At the r²SCAN+rVV10 level, CdIn4As4S [R3m] shows a shear elastic modulus of 26.1 GPa, an elastic modulus of 68.3 GPa, a Poisson's coefficient ν of 0.31, a density ρ of 5.44 g/cm^3, a hydrostatic bulk modulus of 60.0 GPa and a universal elastic anisotropy index of 0.81.

According to DFT-r2SCAN, tetragonal Mg₃Rh₂Cu [P4/mmm] has a shear elastic modulus of 56.1 GPa, an elastic modulus of 143 GPa, a Poisson's coefficient ν of 0.28, a density ρ of 6.37 g/cm^3, a hydrostatic bulk modulus of 107 GPa and a universal elastic anisotropy index of 0.57.

At the DFT-r2SCAN level, LaYAgGa [F-43m] shows a shear elastic modulus of 25.3 GPa, an elastic modulus of 66.9 GPa, a Poisson's coefficient ν of 0.32, a density ρ of 6.57 g/cm^3, a hydrostatic bulk modulus of 62.8 GPa and a universal elastic anisotropy index of 0.05.

According to DFT-r2SCAN, orthorhombic ScWSi [Pnma] has a shear elastic modulus of 101 GPa, an elastic modulus of 252 GPa, a Poisson's coefficient ν of 0.24, a density ρ of 8.44 g/cm^3, a hydrostatic bulk modulus of 161 GPa and a universal elastic anisotropy index of 0.49.

According to DFT-r2SCAN, Ba2CuF6 [Cmce] has a shear elastic modulus of 22.6 GPa, an elastic modulus of 59.9 GPa, a Poisson's coefficient ν of 0.33, a density ρ of 5.51 g/cm^3, a hydrostatic bulk modulus of 56.7 GPa and a universal elastic anisotropy index of 0.60.

At the DFT-r2SCAN level, CrCo2 [Cmcm] shows a shear elastic modulus of 96.3 GPa, an elastic modulus of 236 GPa, a Poisson's coefficient ν of 0.22, a density ρ of 8.50 g/cm^3, a hydrostatic bulk modulus of 139 GPa and a universal elastic anisotropy index of 0.60.

According to DFT-r2SCAN, tetragonal ScPt₆Al [P4/mmm] has a shear elastic modulus of 92.1 GPa, an elastic modulus of 244 GPa, a Poisson's coefficient ν of 0.33, a density ρ of 16.9 g/cm^3, a hydrostatic bulk modulus of 232 GPa and a universal elastic anisotropy index of 0.33.

According to DFT-r2SCAN, Fe2NiRh9 [P4/mmm] has a shear elastic modulus of 121 GPa, an elastic modulus of 312 GPa, a Poisson's coefficient ν of 0.29, a density ρ of 11.4 g/cm^3, a hydrostatic bulk modulus of 247 GPa and a universal elastic anisotropy index of 0.68.

At the DFT-r2SCAN level, tetragonal BaRuIrGe₂ [I-4m2] shows a shear elastic modulus of 53.1 GPa, an elastic modulus of 129 GPa, a Poisson's coefficient ν of 0.21, a density ρ of 9.09 g/cm^3, a hydrostatic bulk modulus of 66.0 GPa and a universal elastic anisotropy index of 1.0.

According to r²SCAN+rVV10, monoclinic CuSe₂O₅ [C2/c] has a shear elastic modulus of 18.7 GPa, an elastic modulus of 46.7 GPa, a Poisson's coefficient ν of 0.25, a density ρ of 4.62 g/cm^3, a hydrostatic bulk modulus of 29.9 GPa and a universal elastic anisotropy index of 1.5.

According to DFT-r2SCAN, YZrIr4 [F-43m] has a shear elastic modulus of 112 GPa, an elastic modulus of 290 GPa, a Poisson's coefficient ν of 0.30, a density ρ of 15.2 g/cm^3, a hydrostatic bulk modulus of 238 GPa and a universal elastic anisotropy index of 0.25.

At the DFT-r2SCAN level, ZrNbBi [I4/mmm] shows a shear elastic modulus of 30.1 GPa, an elastic modulus of 82.7 GPa, a Poisson's coefficient ν of 0.38, a density ρ of 9.68 g/cm^3, a hydrostatic bulk modulus of 109 GPa and a universal elastic anisotropy index of 7.9.